## K2SbNbO6 (P4/mmm), at 5 GPa
GGA-PBEsol results
cell volume per atom: 12.3 A^3/atom